DFT results

Al3PAs2 (P3m1, trigonal), -0.5% biaxial strain in the (0001) plane | GW (G0W0 from PBE) | theoretical bandgap energy: 1.98 eV
ordered In0.75Ga0.25Te0.5Se0.5, free-standing 2D crystal, +2% uniaxial strain in its plane, at right angles to a shortest lattice vector, other dimensions held | GGA-PBEsol | theoretical bandgap energy: 1.20 eV